DFT results

Within r2SCAN+rVV10, C$_2$H$_4$O$_6$P$_2$Sn$_2$ in P2$_1$/c, no. 14 is found to have a C$_{11}$ of 67.3 GPa, a C$_{12}$ of 14.3 GPa, a C$_{13}$ of 20.5 GPa, a C$_{22}$ of 57.7 GPa, a C$_{23}$ of 10.2 GPa and a C$_{33}$ of 33.2 GPa.

Within r2SCAN, Cu$_3$P$_{11}$ in Cm, no. 8 is found to have a C$_{11}$ of 125 GPa, a C$_{12}$ of 36.6 GPa, a C$_{13}$ of 47.3 GPa, a C$_{22}$ of 169 GPa, a C$_{23}$ of 24.2 GPa and a C$_{33}$ of 153 GPa.

Within r2SCAN, indium sulfide (In$_2$S$_3$) in Fddd, no. 70 is found to have a C$_{11}$ of 94.3 GPa, a C$_{12}$ of 31.3 GPa, a C$_{13}$ of 27.5 GPa, a C$_{22}$ of 95.6 GPa, a C$_{23}$ of 28.0 GPa and a C$_{33}$ of 99.2 GPa.

Pd$_2$AgAu$_8$ in C2/m, no. 12 was studied in r2SCAN, where its C$_{44}$ equals 39.5 GPa, its C$_{55}$ equals 20.7 GPa, its C$_{66}$ equals 39.1 GPa, its C$_{15}$ equals -11.6 GPa, its C$_{25}$ equals 0.7 GPa and its C$_{35}$ equals 10.1 GPa.